First-principles data

formula	symmetry	system	theory	remark	result
KHCl<sub>2</sub>	I4/mcm	-	LAK	-	average electron effective mass 0.43 m_0
β-HgS	F-43m	[001] axis strained uniaxially by +1%	BLYP	-	minimum optical phonon frequency ω<sub>min</sub> at the Γ point (imaginary modes negative) 132.6 cm-1
Ag<sub>2</sub>ZnSiSe<sub>2</sub>S<sub>2</sub>	C2	-	DSH	-	calculated minimum direct band gap 2.908 eV
H<sub>2</sub>Ba<sub>2</sub>SOI<sub>2</sub>	Cm	-	r²SCAN+rVV10	-	calculated bandgap energy 3.70 eV
BaRuCoAs<sub>2</sub>	I-4m2	-	PBEsol	-	minimum optical phonon frequency ω<sub>min</sub> at the Γ point (imaginary modes negative) 88.71 cm-1; basal-plane ρ<sub>e</sub>-ph at 300 K 33.85 μΩ·cm; e-ph resistivity at 300 K (I ∥ c) 57.81 μΩ·cm; λ<sub>e</sub>-ph 0.344; electron MFP at 300 K 5.223 nm
KSr2InBr6	R3	-	PBEsol	without LO-TO splitting	top zone-centre optical mode 147 cm-1
ordered Sc<sub>2</sub>Hf<sub>0.5</sub>Zr<sub>0.5</sub>N<sub>2</sub>	C2/m	-	TM	-	average DOS within approximately ±0.4 eV of the Fermi level 0.466 states/eV per atom; enthalpy of mixing ΔH<sub>mix</sub> from the Immm end members Sc<sub>2</sub>ZrN<sub>2</sub> and Sc<sub>2</sub>HfN<sub>2</sub> -0.103 meV atom⁻¹
Ta<sub>3</sub>MoAsP<sub>3</sub>	Amm2	-	PET-OMAD-S (machine-learned potential)	-	minimum optical phonon frequency ω<sub>min</sub> at the Γ point (imaginary modes negative) 88.88 cm-1
AsSeI	P2<sub>1</sub>/m	-	HSE06+D3(BJ)	-	enthalpy of formation -0.32 eV atom⁻¹
Mg2Zn5STe6	R3m	-	PET-OMat-S (machine-learned potential)	-	elastic stiffness coefficient c<sub>44</sub> 14.74 GPa; Poisson's ratio from the Hill-averaged bulk and shear moduli 0.312; polycrystalline longitudinal elastic wave velocity v<sub>l</sub> 3.675 km s⁻¹; polycrystalline transverse sound velocity 1.921 km s⁻¹; elastic-constant Debye temperature T<sub>D</sub> 207.1 K
Mg<sub>3</sub>BN<sub>3</sub>	P4/mmm	ε<sub>biax</sub> = +3% in the (001) plane	revPBE0	-	calculated minimum direct band gap 1.957 eV
La<sub>3</sub>Tl<sub>3</sub>S<sub>3</sub>TeSe<sub>2</sub>	Cm	-	r²SCAN0	-	cell volume per atom 31.9 Å³/atom
ordered In<sub>0.2</sub>Sc<sub>0.2</sub>Al<sub>0.6</sub>N	R3m	[0001] axis strained uniaxially by -1.2%	r2SCAN	without LO-TO splitting	top zone-centre optical mode 842 cm-1
CaCo<sub>2</sub>Si<sub>2</sub>	I4/mmm	ε<sub>biax</sub> = +1.2% in the (001) plane	HSE06	without LO-TO splitting	top zone-centre optical mode 394 cm-1
Zr2SnN	R-3m	-	r2SCAN	-	average DOS within approximately ±0.2 eV of the Fermi level 0.468 states/eV per atom; Fermi velocity averaged over the Fermi surface 5.985 10⁵ m/s
Cu2CdSiSSe3	Cm	+0.8% uniaxial strain along [100]	r2SCAN	-	strain energy 0.329 meV atom⁻¹; uniaxial stress σ (positive in tension) 0.609 GPa